* MgV2O6 in C2/m: HLE16 computed band gap 2.41 eV